Simulation summary

Compound & Space group & Method & Energy of formation [eV per atom] \\
\hline
Sc$_4$SeS$_4$ & C2/m, monoclinic & r2SCAN & -2.1 \\
Cu3W2O9 & Pnma & r²SCAN+U & -1.6 \\
TaHg$_3$F$_6$ & C2/m, monoclinic & r²SCAN+rVV10 & -2.4 \\
InCo$_3$Mg$_6$Cu$_{13}$Sb$_3$O$_{26}$ & R3, rhombohedral & r²SCAN+U & -1.5 \\